DFT results

Crystal & System & Theory & Remark & Binding energy of the Co 2p3/2 photoemission line (zero at the Fermi level, calibrated using one measured line) [eV] \\
\hline
bare Co(0001) & surface Co atom (bonded to H and 9 Co; level with the adsorbate-free surface's top heavy atom; one of 2 alike) beside reacted SiH3Cl (split into ClH2Si (on Co) and H (on Co)), coverage 1.19 per nm² & RPBE ΔSCF on r²SCAN+rVV10 geometries & its lab check passed, but had no case like this; its calibration, in a metal, may not carry over; other products may be lower; about the mean of a spin-split line & 778.16 \\